Fm-3m Pt(100) on Fm-3m NdTe(100) / r²SCAN+rVV10 / work of separation per unit area: 3.10 J m⁻² / shortest interatomic distance across the interface: 2.60 Å / contact potential difference Φ(Pt) − Φ(NdTe): 2.74 eV
lanthanum (0001) (P63/mmc) deposited on cadmium fluoride (111) (Fm-3m) / r²SCAN+rVV10 (remark: this method failed a lab check: work of separation) / work of separation per unit area: 2.07 J m⁻²
P42/mnm RuO2(100) on P21/c MoO2(10-1) / r²SCAN+rVV10 / work of separation per unit area: 2.84 J m⁻² / shortest interatomic distance across the interface: 1.87 Å / contact potential difference Φ(RuO2) − Φ(MoO2): 0.961 eV
iron (110) in contact with lanthanum indate (001) (orthorhombic perovskite structure) / r²SCAN+rVV10 (remark: this method failed a lab check: a work of adhesion's change between two substrates) / interface separation energy: 2.27 J m⁻² / work of adhesion (lesser of the work of separation and twice the metal surface energy): 2.27 J m⁻² / wetting angle θ: 102 degrees
indium (001) (I4/mmm) deposited on magnesium antimonate (100) (P42/mnm) / r²SCAN+rVV10 (remark: this method failed a lab check: work of separation) / work of separation per unit area: 1.19 J m⁻²
P42/mnm CrO2(110) on C2/m Ta2Te3(20-1) / r²SCAN+rVV10 / work of separation per unit area: 0.465 J m⁻² / shortest interatomic distance across the interface: 2.44 Å / contact potential difference Φ(CrO2) − Φ(Ta2Te3): 1.36 eV
strontium fluoride (111) (Fm-3m) deposited on magnesium dititanate (001) (Cmcm) / r²SCAN+rVV10 / work of separation per unit area: 1.04 J m⁻² / shortest interatomic distance across the interface: 1.93 Å / interface dipole potential: -0.884 eV
calcium oxide (100) (Fm-3m) deposited on Sr4P2O (001) (I4/mmm) / r²SCAN+rVV10 / work of separation per unit area: 0.633 J m⁻² / shortest interatomic distance across the interface: 2.55 Å / interface dipole potential: -1.06 eV
calcium fluoride (111) (Fm-3m) deposited on calcium sulfide (100) (Fm-3m) / r²SCAN+rVV10 / work of separation per unit area: 0.516 J m⁻² / shortest interatomic distance across the interface: 2.25 Å / interface dipole potential: -0.152 eV
Fm-3m Xe(100) on Ibam Ba2ZnAs2(010) / r²SCAN+rVV10 / work of separation per unit area: 0.159 J m⁻² / shortest interatomic distance across the interface: 3.82 Å / interface dipole potential: -0.300 eV
silicon disulfide (100) (Ibam) deposited on molybdenum disulfide (0001) (P63/mmc) / r²SCAN+rVV10 / work of separation per unit area: 0.154 J m⁻² / shortest interatomic distance across the interface: 3.48 Å / interface dipole potential: -0.126 eV
silicon disulfide (010) (Ibam) deposited on zinc germanium arsenide (100) (I-42d) / r²SCAN+rVV10 / work of separation per unit area: 0.208 J m⁻² / shortest interatomic distance across the interface: 3.24 Å / interface dipole potential: -0.0565 eV